Simulation summary

DFT-r2SCAN predicts that La5Ru2Zn (space group Fmmm, no. 69) has a unit-cell edge length a of 11.26 Å, a cell parameter along the b axis of 11.26 Å and a cell parameter along the c axis of 14.03 Å.